Computed values

According to HISS, a water interstitial (H2O or 2 OH) in amorphous In-Ga-Zn oxide of atomic ratio In:Ga:Zn = 1:3:6 (at a site beside a void where it rests at charge 0 as two hydroxyls, with O bonded to Zn at 2.02 Å, Zn at 2.12 Å, In at 2.28 Å, and O bonded to Zn at 1.97 Å, Ga at 1.99 Å) (remark: a learned potential made the glass; not checked against measurements, and a related check on crystals missed; one site in one model) has an energy as two hydroxyls less that as the whole molecule of -0.35 eV.

At the r²SCAN level, a Ga atom (bonded to 5 O; 3.58 Å from the defect) at interstitial H (charge -1; as H on metal; nearest metals Ga at 1.6 Å, Ga at 2.2 Å, Ga at 3.2 Å, Ga at 3.3 Å and In at 3.4 Å) in amorphous In-Ga-Zn oxide (In:Ga:Zn = 1:4:1) (remark: not checked against measurements; a learned potential made the glass; usually not the lowest form at this charge; includes a lasting rearrangement of the glass; without the cell's charged background, about 0.2 eV higher per unit of positive charge; with the core hole its sign may differ) shows an initial-state Ga 1s binding-energy shift (relative to its element's mean in the defect-free film) of -0.45 eV and an initial-state Ga 1s binding-energy shift (relative to the same atom without the defect) of -0.03 eV.

According to a collision-limit estimate on ωB97M-V//PBE0-D3(BJ), the gas-phase reaction AlH2(hmds) → AlH2 + hmds (hmds: bis(trimethylsilyl)amido) (remark: not checked against measurements) has a log10 of an upper bound on the high-pressure rate constant in s⁻¹ (200 °C) of -32.8, a log10 of an upper bound on the high-pressure rate constant in s⁻¹ (300 °C) of -23.7 and a log10 of an upper bound on the high-pressure rate constant in s⁻¹ (400 °C) of -17.3.

At the detailed balance with unit sticking on rev-vdW-DF2 level, SiH3N(C(CH3)(NCH(CH3)2))(CH(CH3)2) adsorbed on Ni-terminated δ-Ni2Si(100) (axes b < a < c) (remark: this method missed its lab check on binding energies) shows a log10 of the desorption rate constant in s⁻¹ (200 °C) of -9.3, a log10 of the desorption rate constant in s⁻¹ (300 °C) of -4.2 and a log10 of the desorption rate constant in s⁻¹ (400 °C) of -0.6.

At the transition-state theory on r2SCAN+rVV10 level, the reaction N-H* + TiI4 → N-TiI3* + HI on amorphous Si3N4 with 4.3 NH2 and 4.3 NH per nm² (1.16 nm² cell, gas at 10 Pa) (remark: this method missed its lab check on sticking probabilities; its edge-sharing tetrahedra may be unusually reactive; one patch of a glass that a learned potential made; other bonds change too; the adsorbed by-product has given its proton to another atom; the slab has a lower form) shows a log10 of the net rate per site in s⁻¹, ignoring competing reactions (150 °C) of 4.0, a log10 of the net rate per site in s⁻¹, ignoring competing reactions (250 °C) of 3.8, a log10 of the net rate per site in s⁻¹, ignoring competing reactions (350 °C) of 3.1 and a log10 of the net rate per site in s⁻¹, ignoring competing reactions (450 °C) of 2.4.

At the r2SCAN+rVV10//rev-vdW-DF2 level, CH2CCHC on the (10-11) surface of ruthenium (remark: the same calculation in rev-vdW-DF2 missed its lab check) shows a formation energy (against CH4(g) and H2(g)) of 3.34 eV.

At the HSE06 ΔSCF on r2SCAN+rVV10 geometries level, a Cl atom (in Cl2HfO; bonded to Hf; accepting an H bond from O; one of 2 alike) of the adsorbed product of the step O-HfCl3* + O → O-HfOCl2* + Cl (earlier: HfCl4 binds at O-H and loses Cl as HCl) on SiO2(101) (α-cristobalite, single SiOH: 4.9 nm⁻²) (at a coverage of 0.61/nm²) (remark: its lab check passed, but had no case like this; the product may have lower forms) shows a core-level Cl 2p3/2 binding energy (from the vacuum level of the adsorbate-free surface, calibrated to one measured line) of 205.09 eV.

At the r2SCAN+rVV10 level, initially clean amorphous InGaZnO4 with 1.7 O atoms per nm² each replaced by 2 Br (lateral cell area of 1.16 nm²) (remark: from a provisional projection; one patch of a glass that a learned potential made) shows a mean ICOHP of the intact back bonds to O before the modification (surface Zn bonded to 1 Br of the added atoms) of -1.87 eV and a mean ICOHP of the intact back bonds to O after the modification (surface Zn bonded to 1 Br of the added atoms) of -1.81 eV.

At the a collision-limit estimate on ωB97M(2)//PBE0-D3(BJ) level, the gas-phase reaction SnMe3(SiCl3) → SnMe3 + SiCl3 (remark: not checked against measurements) shows a log10 of an upper bound on the high-pressure rate constant in s⁻¹ (200 °C) of -13.7, a log10 of an upper bound on the high-pressure rate constant in s⁻¹ (300 °C) of -7.9 and a log10 of an upper bound on the high-pressure rate constant in s⁻¹ (400 °C) of -3.8.

According to r2SCAN-D4/SMD//B3LYP-D4, the aqueous oxidation of the Si-Si bond of Si(SiH3)(NH2)(OH)-SiH3 (a cluster model of silicon with nitrogen) by H2O2 (multistep oxidation in 1 M etchant with 3 extra explicit solvent waters) (remark: this method missed its lab check; the change with temperature is unreliable) has a log10 of the Eyring rate per bond in s⁻¹ (80 °C, 1 mol/L of etchant) of 5.3.

At the RPBE//r2SCAN+rVV10 level, the reaction HCl(g) → Cl(surface) + 1/2 H2(g) on bare Pt(111) following chlorine adsorption, 5.0 × 10¹⁴ cm⁻² Cl added (lateral cell area of 0.80 nm²) (remark: r2SCAN+rVV10 missed its lab check; r2SCAN+rVV10's magnetism here may be an artefact) shows a mean reaction energy (from zero up to this coverage) of 0.05 eV.

According to GGA-PBEsol, interstitial P in cubic BAs (F-43m) (charge -1) (remark: from a small supercell, whose images affect the defect strongly) has an on-site force constant of P (softest direction) of 9.3 eV/Å², an on-site force constant of P (intermediate direction) of 21.5 eV/Å² and an on-site force constant of P (stiffest direction) of 28.8 eV/Å².

According to rev-vdW-DF2, AlMeCl2 adsorbed on bare Mo(110) (not dissociated, surface concentration 0.89E14 cm-2) (remark: the same calculation in r2SCAN+rVV10 missed its lab check; counts from the monomer, though the vapour can be largely dimers; at best metastable, as a reacted form is lower in r2SCAN+rVV10) has an adsorption energy (negative if bound) of -2.43 eV.

According to PBE0-D3(BJ)//ωB97X-D3(BJ), the gas-phase abstraction MoO2Br2 + SiCl3 → MoO2Br + SiBrCl3 (remark: the same calculation in ωB97M-V missed its lab check on activation energies) has an activation enthalpy at 298 K (from separated reactants, doublet path) of -15.3 kJ/mol.

At the LAK on r2SCAN geometries level, an O atom (bonded to 3 In and 1 Zn; 2.70 Å from the defect) at interstitial H (charge -1; as H on metal; nearest metals Zn at 1.7 Å, Zn at 1.8 Å, Zn at 1.9 Å, In at 3.3 Å and In at 3.3 Å) in amorphous multicomponent oxide with In, Ga and Zn cations in a mole ratio of 5:1:3 (remark: such values missed their lab check; a learned potential made the glass; usually not the lowest form at this charge) shows a quadrupole coupling C_Q of ¹⁷O of 2.15 MHz.

At the ωB97M-V//r2SCAN+rVV10 level, InMe3 adsorbed on bare wurtzite ZnO(10-10) (not dissociated, surface concentration 0.75E14 cm-2) (remark: not checked against measurements; partly dissociated, with a bond stretched by over 18%; at best metastable, as a reacted form is lower in r2SCAN+rVV10) shows an adsorption energy (negative if bound) of -1.85 eV.

At the RPBE//rev-vdW-DF2 level, CH3CH2C* dissociation to CH3CHC* + H* over the hexagonal MoSi2(10-11) surface with Si termination shows an activation barrier from the adsorbed reactant of 0.48 eV.

According to optB88-vdW//rev-vdW-DF2, SiF2(ads) on Si-terminated WSi2(112), tetragonal phase (remark: the same calculation in rev-vdW-DF2 missed its lab check on binding energies) has a harmonic free energy of adsorption at 10 Pa (200 °C) of -0.51 eV, a harmonic free energy of adsorption at 10 Pa (300 °C) of -0.25 eV and a harmonic free energy of adsorption at 10 Pa (400 °C) of 0.01 eV.

According to r2SCAN molecular dynamics, one impact of a neutral 15 eV Ar atom on clean monoclinic HfO2(-111) surface (incident along the normal, aimed at a point 0.1 Å from the highest Hf atom, on a line that passes 1.69 Å from O at the top and 0.10 Å from Hf 0.9 Å below the top, slab at 0 K) (remark: not checked against measurements; one trajectory, not a mean) has a number of the slab's bonds left broken of 0.00.

According to r²SCAN, an O atom (bonded to 4 Zn; 3.34 Å from the defect) at an O vacancy (charge 0; the missing O was bonded to 2 In and 2 Zn; nearest metals Zn at 1.6 Å, Zn at 1.8 Å, In at 1.9 Å, In at 2.8 Å and Zn at 2.9 Å) in a-InZnO (In:Zn = 1:3) (remark: not checked against measurements; a learned potential made the glass; with the core hole its sign may differ) has an initial-state O 1s binding-energy shift (relative to its element's mean in the defect-free film) of 0.00 eV and an initial-state O 1s binding-energy shift (relative to the same atom without the defect) of 0.03 eV.

At the harmonic transition-state theory on r2SCAN+rVV10//rev-vdW-DF2 level, the conversion of adsorbed Ti(NH3)I2 to adsorbed Ti(NH2)(HI)I on the N/Ti-terminated TiN(100) surface (remark: the same calculation in rev-vdW-DF2 missed its lab check on barriers; only an estimate, as no saddle converged) shows a log10 of the forward rate constant in s⁻¹ (200 °C) of 0.6, a log10 of the forward rate constant in s⁻¹ (300 °C) of 2.8, a log10 of the forward rate constant in s⁻¹ (400 °C) of 4.3 and a log10 of the backward rate constant in s⁻¹ (300 °C) of 13.1.

At the HSE level, barium on a lattice site (Ba_C) in diamond (C) shows a distance from the Ba atom to its nearest neighbour, C (charge +2) of 2.07 Å, a displacement of the Ba atom from the lattice site (charge +2) of 0.06 Å, a distance from the Ba atom to its nearest neighbour, C (charge +1) of 1.92 Å, a displacement of the Ba atom from the lattice site (charge +1) of 0.29 Å, a distance from the Ba atom to its nearest neighbour, C (charge 0) of 1.91 Å and a displacement of the Ba atom from the lattice site (charge 0) of 0.33 Å.

At the GGA-PBEsol level, monoclinic (P21/c) ZrO2 with K on 6.25% of the cation sites and compensating vacancies on 4.69% of the O sites (stress-free, one quasi-random Zr30K2O61 cell) (remark: not checked against measurements) shows a shortest edge of the pseudocubic cell of 5.117 Å, a middle edge of the pseudocubic cell of 5.234 Å and a longest edge of the pseudocubic cell of 5.325 Å.

At the r2SCAN ΔSCF level, an O atom (bonded to 4 Hf at 2.07 to 2.36 Å; 5.0 Å into the monoclinic HfO2(001) from the electrode's outer plane) in a stack of (001)-oriented monoclinic HfO2 between (001)-oriented TaC electrodes (remark: atoms' shifts narrowly missed their lab check; one small model of the interface; the oxide's binding energies are probably too high) shows a core-level O 1s binding energy (from the Fermi level, calibrated to one measured line) of 531.95 eV.

According to B3LYP-D4/C-PCM, hydrolytic Si–N scission mediated by aqueous H3PO4 in a Si(NH2)2(OH)-N(SiH3)2 cluster representing silicon nitride (with 3 extra explicit water molecules and 1 M etchant, via an associative route) (remark: this method missed its lab check; probably overstates the barrier, as another protonated group would leave first; ωB97M-V's Si-N barriers are far below those from measured etch rates) has a Gibbs energy rise at 25 °C (between the two points that set ωB97M-V's barrier) of 61.9 kJ/mol.

At the optB88-vdW//PBE0-D3(BJ) level, the gas-phase reaction Hdmap → CH3N(CH2)CH3 + CH3CHOH (Hdmap: 1-dimethylamino-2-propanol) (remark: not checked against measurements) shows a reaction enthalpy at 298 K of 304.0 kJ/mol.

According to a collision-limit estimate on ωB97M(2)//PBE0-D3(BJ), the gas-phase reaction AsBr3 → AsBr2 + Br (remark: not checked against measurements) has a log10 of an upper bound on the high-pressure rate constant in s⁻¹ (200 °C) of -10.1, a log10 of an upper bound on the high-pressure rate constant in s⁻¹ (300 °C) of -5.4 and a log10 of an upper bound on the high-pressure rate constant in s⁻¹ (400 °C) of -2.1.

According to ωB97M-V//ωB97X-D3(BJ), the electron-induced dipolar dissociation of gaseous SiHFI into F⁻ and SiHI⁺ (remark: not checked against measurements) has a thermochemical threshold energy at 0 K of 10.39 eV.

At the transition-state theory on r2SCAN+rVV10 level, the reaction OH* + Hthd → thd* + H2O (Hthd = 2,2,6,6-tetramethyl-3,5-heptanedione (enol)) on amorphous Al2O3 with 7.2 OH per nm² (2.22 nm² cell, gas at 10 Pa) (remark: not checked against measurements; one patch of a glass that a learned potential made; the slab has a lower form) shows a Arrhenius activation energy of desorption of the gaseous product (250 °C) of 0.70 eV, a log10 of the prefactor of desorption of the gaseous product in s⁻¹ (250 °C) of 16.8 and a log10 of the rate constant of desorption of the gaseous product in s⁻¹ (250 °C) of 10.0.

At the scalar-relativistic Hartree-Fock level, the gallium–indium neutral-atom pair in isolation (lowest-lying state found, central collision (b = 0), energy in the centre-of-mass frame) (remark: not checked against measurements) shows a distance of closest approach (at 1 eV) of 2.155 Å, a distance of closest approach (at 3 eV) of 1.950 Å, a distance of closest approach (at 10 eV) of 1.669 Å, a distance of closest approach (at 30 eV) of 1.397 Å, a distance of closest approach (at 100 eV) of 1.121 Å and a distance of closest approach (at 300 eV) of 0.886 Å.

According to transition-state theory on optB88-vdW//r2SCAN+rVV10, the reaction O-H* + Hf(NMe2)4 → O-Hf(NMe2)3* + HNMe2 (Hf(NMe2)4 = tetrakis(dimethylamido)hafnium) at a full inhibitor layer of bis(dimethylamino)dimethylsilane (bound by SiMe2(NMe2)2 + H* → SiC4H12N* + C2H7N; 3.1 per nm²), less one molecule per cell, on amorphous Ta2O5 with 4.7 OH per nm² (1.27 nm² cell, gas at 10 Pa) (remark: not checked against measurements; from a constrained structure, not a true saddle; one patch of a glass that a learned potential made; the slab has a lower form; with estimated vibrations) has a log10 of the net rate per site in s⁻¹, ignoring competing reactions (150 °C) of 0.9, a log10 of the net rate per site in s⁻¹, ignoring competing reactions (250 °C) of -0.5 and a log10 of the net rate per site in s⁻¹, ignoring competing reactions (350 °C) of -1.5.

At the PBEsol on r2SCAN geometries level, interstitial cobalt diffusion in MoP (molybdenum phosphide) (P-6m2) (remark: not checked against measurements) shows a migration barrier (along [001]) of 1.89 eV, a upper bound on the migration barrier (in all three dimensions) of 3.75 eV and a solution energy at the highest saddle (against bulk Co) of 4.17 eV.